DFT (PBEsol) gives a neutral N vacancy (next to 1 Ga and 5 Sc) in Sc3InGaN5 (space group Cm) (30-atom cell) a mean outward shift of the defect site's first shell of neighbours of 0.061 Å and a largest shift of a host atom of 0.135 Å.

PBE+D3(BJ) gives a neutral S-on-Mo antisite defect (site 1 of 3) in trigonal NbMo3S7Se (space group P3m1) (36 atoms/cell) a mean outward shift of the defect site's first shell of neighbours of 0.081 Å and a largest shift of a host atom of 0.168 Å.

DFT (LDA) gives a neutral vacancy on the Zr sublattice in cubic ordered BaZr0.5Ti0.5O3 (space group Fm-3m) (40 atoms/cell) a mean outward shift of the defect site's first shell of neighbours of 0.102 Å and a largest shift of a host atom of 0.137 Å.

PBE+D3(BJ) gives a neutral In-on-Ga antisite defect in trigonal ordered In0.75Ga0.25Te0.25Se0.75 (space group P3m1) (32 atoms/cell) a mean outward shift of the defect site's first shell of neighbours of 0.125 Å and a largest shift of a host atom of 0.213 Å.

DFT (PBE) predicts that a neutral vacancy on the Hf sublattice in trigonal HfZr2CN2 (space group P3m1) (24 atoms/cell) has a mean outward shift of the defect site's first shell of neighbours of 0.110 Å and a largest shift of a host atom of 0.141 Å.

DFT (PBEsol) gives a neutral vacancy on the N sublattice (site 8 of 8) in monoclinic GeSi2N4 (space group Pm) (28 atoms/cell) a mean outward shift of the defect site's first shell of neighbours of -0.098 Å and a largest shift of a host atom of 0.298 Å.

r2SCAN+D3(BJ) predicts that a neutral W vacancy (next to 2 Mo, 1 S and 5 Te) in W3MoS4Te4 (space group Pm) (24-atom cell) has a mean outward shift of the defect site's first shell of neighbours of -0.010 Å and a largest shift of a host atom of 0.484 Å.

DFT (PBEsol) gives a neutral vacancy on the Al sublattice in weberite-type Na2NiAlF7 (44 atoms/cell) a mean outward shift of the defect site's first shell of neighbours of 0.500 Å and a largest shift of a host atom of 0.942 Å.